- NiCr3Ru4(BO3)8 in P1: r²SCAN mass density 5.08 g cm⁻³, energy relative to the most stable decomposition products 37 meV/atom, atomisation energy per atom 6.01 eV/atom, DOS at the Fermi level 0.14 per eV per atom